Calculated properties

CHGNet 0.3.0 (machine-learned potential) predicts that H2PbAlO2F3 (P-1) (+2.4% biaxial strain in the (001) plane, other dimensions held) has an elastic strain energy of 3.838 meV/atom and a direction-averaged in-plane stress σ_ip (positive for tension) of 1.978 GPa.

LDA gives Nb3Ti2Si3 (P63/mcm) a calculated energy band gap of 0.00 eV.

PET-OMat-S (machine-learned potential) predicts that As3Ga4P (I-42m) (-4.5% biaxial strain in (001), no Poisson relaxation) has an elastic strain energy of 46.83 meV/atom and a direction-averaged in-plane stress σ_ip (positive for tension) of -8.000 GPa.

PBE gives MnMoP2 (P-3m1) an electronic density of states near the Fermi level (within about 0.2 eV) of 0.473 states/eV per atom, a ⟨v_F⟩ of 3.984 10⁵ m/s, a spin polarization P close to the Fermi level of -1.43 % and a maximum site-projected spin moment of 1.544 μB.